Calculated properties

At the rev-vdW-DF2 level, the band of the antisymmetric C-H stretch of CH2 bonded to C and three Ru (one mode per cell) at the reacting site after the step ZnEt* → Zn* + Et* (earlier: ZnEt2 dissociates at its bond to Et) on clean (0001) surface of ruthenium (1.0 nm² cell) (remark: not checked against measurements; the product may have lower forms) shows an infrared intensity (per cell, field normal to the surface) of 0.0 km/mol.
According to r²SCAN, vacant O site near the boundary between non-crystalline La2O3 and non-crystalline HfO2 (0.5 Å into the amorphous HfO2 from interface 1, total charge 0, reaction: the O vacancy + H2 → 2 H on its cations) (remark: one path at one site in one model; may include a change elsewhere in the stack; a lower spin state wasn't relaxed; not checked against measurements) has a reverse barrier of 3.41 eV.
According to LAK on r2SCAN geometries, an H atom (neighbours In at 1.77 Å (which has 4 O), In at 2.40 Å (5 O); nearest O at 2.75 and 2.79 Å) at an O vacancy holding one H (charge -1; as H on metal; the missing O was bonded to 3 In and 1 Zn; nearest metals In at 1.8 Å, In at 2.3 Å, Zn at 2.7 Å, In at 3.7 Å and In at 3.8 Å) in amorphous InZnO_x (In/Zn = 2/1) (remark: such values missed their lab check, which had only other elements; a learned potential made the glass; it may ionize in a larger cell; metals trap two of the electrons, and in HSE06 such forms are almost never as stable as charge +1) has a quadrupole coupling C_Q of ²H of 0.052 MHz and a field-gradient asymmetry η of 0.23.
At the PBEsol ΔSCF on r2SCAN+rVV10 geometries level, a C atom (bonded to N and 3 C; one of 2 alike) of intact adsorbed SiH2(NHtBu)2 on surface of dried amorphous SiO2, with exposed Si atoms under strain and 1.4 free OH per square nanometre (coverage 0.69 per nm²) (remark: not checked against measurements; one small patch, and a learned potential made the glass; the surface is metastable, as it has a lower form) shows a core-level C 1s binding-energy shift (relative to C bonded to N and 3 C in gaseous SiH2(NHtBu)2) of 0.96 eV.
According to PBE0-D3(BJ)/SMD//B3LYP-D4, the aqueous cleavage of the Si-O bond of Si(OH)2F-OSiH3 (a cluster model of SiO2) by F⁻ (1 further explicit water, etchant at 1 mol/L, associative path) (remark: this method missed its lab check; the change with temperature is unreliable; with so few waters the barrier may be far off) has a log10 of the Eyring rate per bond in s⁻¹ (80 °C, 1 mol/L of etchant) of 4.4.
At the HSE06 level, Ge replacing Al next to an Al vacancy defect in wurtzite aluminum nitride (charge 0, spin 1, about C1 symmetry, nucleus: Al with 4 N at 1.87 to 1.89 Å, 1.87 Å from the atom with the most spin, the higher in isotropic coupling's size of 2 such) (remark: the isotropic part lacks core polarization) shows a principal ²⁷Al hyperfine value (smallest in size) of -13.4 MHz, a principal ²⁷Al hyperfine value (middle in size) of -14.9 MHz and a principal ²⁷Al hyperfine value (largest in size) of -15.2 MHz.
According to r²SCAN, a Zn atom (bonded to 5 O; 3.90 Å from the defect) at an O vacancy holding one H (charge +1; as H on metal; the missing O was bonded to 1 In, 1 Ga and 2 Zn; nearest metals Zn at 1.9 Å, Zn at 2.0 Å, Ga at 2.4 Å, In at 2.4 Å and Zn at 2.9 Å) in amorphous oxide with a metal composition of In:Ga:Zn = 1:3:6 (remark: not checked against measurements; a learned potential made the glass; without the cell's charged background, about 0.2 eV higher per unit of positive charge; with the core hole its sign may differ) has an initial-state Zn 1s binding-energy shift (relative to its element's mean in the defect-free film) of 0.35 eV and an initial-state Zn 1s binding-energy shift (relative to the same atom without the defect) of 0.17 eV.
According to r²SCAN, Pb replacing Ca in cubic calcium fluoride (CaF2) in Fm-3m, no. 225 (remark: the spin is unsure) has a unpaired electrons (charge +2) of 0.0, a unpaired electrons (charge +1) of 1, a unpaired electrons (charge 0) of 0.0, a unpaired electrons (charge -2) of 0.0, a unpaired electrons (charge -3) of 1 and a local moment on the Pb atom (charge +1, in its PAW sphere) of 0.38 μB.
At the optB88-vdW//rev-vdW-DF2 level, the reaction HN(CH3)2* → N(CH3)2* + H* on Al-terminated Ni2Al3(10-11) (remark: not checked against measurements) shows a reaction energy (each species adsorbed separately) of -0.73 eV.
At the HSE06 level, Al on a lattice site next to Sn on a lattice site in cubic diamond (carbon) (in its lowest form at each charge) (remark: the pair may not be bound) shows a transition level above valence band (0/-1) of 3.57 eV, a pressure coefficient of the transition level's height above the valence band (0/-1) of 6 meV/GPa and a pressure coefficient of the transition level's depth below the conduction band (0/-1) of 0 meV/GPa.
According to PBEsol + harmonic transition-state theory on rescaled r2SCAN geometries and vibrations, B migration by the interstitial mechanism in WN in Pm-3m (under 1 bar each of B2H6 and H2, as if the solution stayed dilute and no compound formed) (remark: not checked against measurements; a lower path may have been missed; beyond the dilute limit, so only a formal value) has a log10 of the permeability in atoms/(m s) (100 °C) of -39.4, a log10 of the permeability in atoms/(m s) (400 °C) of -9.3 and a log10 of the permeability in atoms/(m s) (800 °C) of 4.8.
According to HSE06 (relaxed in HSE06) + transition-state theory with r2SCAN prefactors, oxygen vacancy in amorphous Ga2O3 (mean over sites) (remark: a learned potential made the glass; not checked against measurements; in r2SCAN it would probably ionise first at most sites; a larger cell would probably lower r2SCAN's barrier at most sites) has a log10 of the lowest-barrier hop's rate per second (charge 0, the vacancy moves, at 400 °C) of -0.3.